Sr₂PtPd₃Al₄ [P4̄m2, tetragonal] was studied in r²SCAN (remark: doubtful: the k-mesh, or the interpolation on it, may be too coarse), where its lattice constant a equals 4.441 Å and its lattice constant c equals 10.13 Å.
Within r²SCAN, an antimony atom occupying a silicon lattice site (Sb_{Si}) (4-fold site) in Sr₂Pd₄CuSi₃ [P4̄m2, tetragonal] (1 in every 12 substituted) is found to have a density of states within about 0.4 eV of the Fermi level of 0.473 states/eV per atom.